Simulation summary

We ran HSE06 on r2SCAN+rVV10 geometries on a T-phase (P42/nmc) Hf0.5Zr0.5O2 (001) film with 6 layers of metal ions and vacuum on both sides (indexed on a 3.6 × 3.6 × 5.2 Å cell, Hf and Zr in alternate planes, with 1 NH3 taken up on each face per 26 Å² cell) (remark: not checked against measurements; the film left that phase as it relaxed, and what it became depends on the search; sensitive to the arrangement of H; the k-mesh can miss a band edge) and found that its ionisation energy I (mean of top and bottom faces) is 6.02 eV, its electron affinity averaged over both surfaces is 0.63 eV and its theoretical band gap E_g (counting any surface states) is 5.40 eV.
When an antipolar Pbca ZrO2 (100) slab in vacuum (6 cation layers) (indexed on a 10.1 × 5.3 × 5.1 Å cell, at +1.5% biaxial strain, bare) is calculated with HSE06 on r2SCAN+rVV10 geometries (remark: this method missed its lab check; the k-mesh can miss a band edge), the ionisation energy from the bulk band edge (mean of both faces) is 8.63 eV.
We ran HSE06 on r2SCAN+rVV10 geometries on a free-standing (112)-oriented anatase TiO2 film (I41/amd, 3 cation layers thick) (bare) (remark: this method missed its lab check; the k-mesh can miss a band edge) and found that its ionisation energy from the bulk band edge (mean of both faces) is 8.95 eV.
We ran one-shot HSE06 on r2SCAN+rVV10 orbitals and geometries on a slab model of the orthorhombic Pca21 HfO2 (101) surface (free-standing, 8 cation layers) (polar axis c, with 5 H2O taken up on each face per 36 Å² cell) (remark: not checked against measurements; it may have no barrier to the lower form; some molecules are loosely bound and turn easily; sensitive to the arrangement of H; only metastable; the k-mesh can miss a band edge) and found that its ionization energy (IE) of the surface toward which the polarization points is 5.79 eV, its E_vac − E_VBM at the negative polar surface is 8.82 eV, its χ (P⁺ surface) is 1.18 eV, its electron affinity χ of the negatively poled surface is 4.21 eV and its theoretical band gap E_g (counting any surface states) is 4.61 eV.
We ran r2SCAN+rVV10 on a free-standing (100) film of 8 cation layers cut from body-centred tetragonal (P42/mnm) GaN (indexed on a 5.5 × 5.5 × 3.2 Å cell, bare) (remark: not checked against measurements; the k-mesh can miss a band edge) and found that its ionisation energy I (mean of top and bottom faces) is 5.85 eV, its electron affinity averaged over both surfaces is 3.62 eV and its theoretical band gap E_g (counting any surface states) is 2.23 eV.
We ran one-shot HSE06 on r2SCAN+rVV10 orbitals and geometries on a free-standing (-111) film of 6 cation layers cut from monoclinic (P21/c) HfO2 (bare, doped with 2 Sm for Hf and 1 O vacancy per 44 Å² cell, dopants in the middle layers) (remark: not checked against measurements; the k-mesh can miss a band edge; 4f levels left out) and found that its ionisation energy on the higher-vacuum-level side is 7.62 eV, its ionisation energy I measured to the lower of the slab's two vacuum levels is 6.98 eV, its E_vac − E_CBM at the surface with the higher vacuum level is 3.00 eV, its electron affinity (EA) on the lower-vacuum-level side is 2.36 eV and its theoretical band gap E_g (counting any surface states) is 4.62 eV.
When an unsupported (100) thin film of β-phase (C2/m) Ga2O3 with a thickness of 8 cation layers (indexed on a 12.2 × 3.0 × 5.8 Å cell, bare) is calculated with r2SCAN+rVV10 (remark: the same calculation in HSE06 missed its lab check; the k-mesh can miss a band edge), the ionisation energy from the bulk band edge (mean of both faces) is 7.33 eV.
When free-standing GeO2 in the rutile structure (P42/mnm, (101) slab, thickness = 6 cation layers) (2×1 cell, with 1 H2O taken up on each face per 46 Å² cell) is calculated with one-shot HSE06 on r2SCAN+rVV10 orbitals and geometries (remark: not checked against measurements; sensitive to the arrangement of H; the k-mesh can miss a band edge), the ionisation energy I (mean of top and bottom faces) is 8.70 eV, the electron affinity averaged over both surfaces is 5.35 eV and the theoretical band gap E_g (counting any surface states) is 3.35 eV.
We ran one-shot HSE06 on r2SCAN+rVV10 orbitals and geometries on a free-standing (01-11) film of 6 cation layers cut from hexagonal (P-3m1) La2O3 (indexed on a 3.9 × 3.9 × 6.1 Å cell, 2×1 cell, with 5 H2O taken up on each face per 55 Å² cell) (remark: this method missed its lab check; sensitive to the arrangement of H; the k-mesh can miss a band edge) and found that its ionisation energy from the bulk band edge (mean of both faces) is 6.60 eV.
We ran r2SCAN+rVV10 on a slab model of the orthorhombic Pca21 ZrO2 (100) surface (free-standing, 6 cation layers) (polar axis c, 1×2 cell, bare, doped with 1 Al for Zr and 1 interstitial H per 51 Å² cell, dopants in the middle layers) (remark: not checked against measurements; the doped film is only metastable; the k-mesh can miss a band edge) and found that its ionisation energy on the higher-vacuum-level side is 7.58 eV, its ionisation energy I measured to the lower of the slab's two vacuum levels is 7.52 eV, its E_vac − E_CBM at the surface with the higher vacuum level is 3.57 eV, its electron affinity (EA) on the lower-vacuum-level side is 3.51 eV and its theoretical band gap E_g (counting any surface states) is 4.01 eV.
When a slab model of the orthorhombic Pca21 HfO2 (100) surface (free-standing, 6 cation layers) (polar axis c, 1×2 cell, bare, doped with 2 La for Hf and 1 O vacancy per 51 Å² cell, dopants in the middle layers) is calculated with one-shot HSE06 on r2SCAN+rVV10 orbitals and geometries (remark: not checked against measurements; the doped film is only metastable; the k-mesh can miss a band edge), the ionisation energy on the higher-vacuum-level side is 8.44 eV, the ionisation energy I measured to the lower of the slab's two vacuum levels is 7.64 eV, the E_vac − E_CBM at the surface with the higher vacuum level is 3.87 eV, the electron affinity (EA) on the lower-vacuum-level side is 3.07 eV and the theoretical band gap E_g (counting any surface states) is 4.57 eV.
When a free-standing (10-10) film of 6 cation layers cut from wurtzite (P63mc) ZnO (2×1 cell, with 2 H2O taken up on each face per 34 Å² cell) is calculated with one-shot HSE06 on r2SCAN+rVV10 orbitals and geometries (remark: this method missed its lab check; sensitive to the arrangement of H; the k-mesh can miss a band edge), the ionisation energy from the bulk band edge (mean of both faces) is 6.83 eV.